Computed values

aqueous [Ta(C2H4NO2)(OH)4], distorted octahedral, singlet, ligand bound by 1 O on N and 1 carbonyl O, protonated at amide N; ligand, in any protonation state: acetohydroxamate by ωB97M-V/SMD//B3LYP-D4 with no outer waters -> Wiberg bond order from Ta to the ligand's O on N 0.51, Wiberg bond order from Ta to the ligand's carbonyl O 0.45, minimum tantalum–hydroxide Wiberg bond index 0.83, max. WBI(Ta–OH) 0.97